r2SCAN+rVV10 gives SrTiO<sub>3</sub> perovskite with 2 Na on Sr sites and 1 oxygen vacancy per 8 f.u. (lowest arrangement found, stress-free, space group P1) (remark: not checked against measurements; its symmetry isn't settled) an average Sr–ligand bond length of 2.704 Å, a d<sub>min</sub> of Sr bonds of 2.565 Å, an effective coordination number (ECN) of strontium of 10.9, a maximum strontium offset with respect to its site in the ideal structure of 0.13 Å, an average Na–ligand bond length of 2.728 Å and a d<sub>min</sub> of Na bonds of 2.543 Å.
r2SCAN+rVV10 predicts that Hf<sub>0.5</sub>Zr<sub>0.5</sub>O<sub>2</sub>:Sr (Pca2₁, 3.12% cation-site substitution, 1.56% of O sites vacant for charge balance) ((001) film at -1% biaxial strain, one quasi-random Zr16Hf15SrO63 cell) has a mean bond distance of Sr to its bonded neighbours of 2.432 Å.